DFT results

transition-state theory on r2SCAN+rVV10 run on bare Ru(0001), reaction Hf(NMe2)4 → C8H23HfN4* + H* (by C-H scission; Hf(NMe2)4 = tetrakis(dimethylamido)hafnium) at a full inhibitor layer of butylamine (bound by BuNH2 → C4H10N* + ½ H2; 2.5 per nm²), 1.57 nm² cell, gas at 10 Pa (remark: not checked against measurements; with estimated vibrations) finished: log10 of the attempt frequency for reaction from the adsorbed state in s⁻¹ at 250 °C = 8.6, log10 of the rate constant from the adsorbed state in s⁻¹ at 250 °C = -0.3
transition-state theory on r2SCAN+rVV10 run on bare W(110) slab, reaction [C5H4N]* + Ru(tmm)(CO)3 → [C5H4N]Ru(tmm)(CO)2* + CO (Ru(tmm)(CO)3 = tricarbonyl(trimethylenemethane)ruthenium) at a full inhibitor layer of pyridine (bound by pyridine → C5H4N* + ½ H2; 4.7 per nm²), less one molecule per cell,, 1.48 nm² cell, gas at 10 Pa (remark: not checked against measurements; a structure isn't fully relaxed; an upper limit; from a constrained structure, not a true saddle; the true top may be higher; with estimated vibrations) finished: log10 of the attempt frequency for reaction from the adsorbed state in s⁻¹ at 250 °C = 10.4, log10 of the rate constant from the adsorbed state in s⁻¹ at 250 °C = 0.6
transition-state theory on r2SCAN+rVV10 run on amorphous SiO2 with 4.1 OH per nm², carrying the product of O-H* + Ru(C6H6)(chd) → O-Ru(C6H6)(chd·H)*, reaction Ru(C6H6)(chd·H)* + H2 → RuH(C6H6)* + chd·H2, 1.45 nm² cell, gas at 10 Pa (remark: not checked against measurements; a lower path may exist; one patch of a glass that a learned potential made; the precursor's own reaction is doubtful; the reference surface relaxed to a lower form; the slab has a lower form) finished: log10 of the attempt frequency for reaction from the adsorbed state in s⁻¹ at 250 °C = 13.1, log10 of the rate constant from the adsorbed state in s⁻¹ at 250 °C = 1.6
transition-state theory on r2SCAN+rVV10 run on amorphous Al2O3 surface with an OH density of 7.2 nm⁻², reaction O-H* + MoO2Cl2 → O-MoO2Cl* + HCl at a full inhibitor layer of acetic acid (bound by AcOH + OH* → C2H3O2* + H2O; 5.4 per nm²), 1.11 nm² cell, gas at 10 Pa (remark: not checked against measurements; one patch of a glass that a learned potential made; the reference layer relaxed to a lower form; the slab has a lower form; with estimated vibrations) finished: log10 of the attempt frequency for reaction from the adsorbed state in s⁻¹ at 400 °C = 13.2
transition-state theory on r2SCAN+rVV10 run on a-Si3N4 slab terminated by NH2 (4.3 nm⁻²) and NH (4.3 nm⁻²), reaction [C4H11N]* + HfCl4 → [C4H11N]·HfCl4 at a full inhibitor layer of butylamine (bound by BuNH2 → C4H11N*; 1.7 per nm²), less one molecule per cell,, 1.16 nm² cell, gas at 10 Pa (remark: not checked against measurements; its edge-sharing tetrahedra may be unusually reactive; one patch of a glass that a learned potential made; the reference layer relaxed to a lower form; the slab has a lower form; with estimated vibrations) finished: log10 of the attempt frequency for reaction from the adsorbed state in s⁻¹ at 250 °C = 13.1, log10 of the rate constant from the adsorbed state in s⁻¹ at 250 °C = -9.9
transition-state theory on r2SCAN+rVV10 run on bare TiN(100) surface, reaction [C2F3O2]* + Ru(EtCp)2 → EtCp* + [C2F3O2]Ru(EtCp)* (Ru(EtCp)2 = bis(ethylcyclopentadienyl)ruthenium) at a full inhibitor layer of CF3COOH (bound by CF3COOH → C2O2F3* + ½ H2; 5.6 per nm²), 1.78 nm² cell, gas at 10 Pa (remark: not checked against measurements; from a constrained structure, not a true saddle; with estimated vibrations) finished: log10 of the attempt frequency for reaction from the adsorbed state in s⁻¹ at 250 °C = 13.5, log10 of the rate constant from the adsorbed state in s⁻¹ at 250 °C = -57.2
transition-state theory on r2SCAN+rVV10 run on amorphous HfO2 surface with an OH density of 6.7 nm⁻², reaction [C2H5O]* + HfCp(NMe2)3 → NMe2* + [C2H5O]Hf(C5H5)(NMe2)2 (HfCp(NMe2)3 = (cyclopentadienyl)tris(dimethylamido)hafnium) at a full inhibitor layer of ethanol (bound by EtOH + OH* → C2H5O* + H2O; 5.9 per nm²), less one molecule per cell,, 1.19 nm² cell, gas at 10 Pa (remark: not checked against measurements; a higher saddle may lie on the way; from a constrained structure, not a true saddle; one patch of a glass that a learned potential made; the constraint may raise the top; with estimated vibrations) finished: log10 of the attempt frequency for reaction from the adsorbed state in s⁻¹ at 250 °C = 8.1, log10 of the rate constant from the adsorbed state in s⁻¹ at 250 °C = -19.0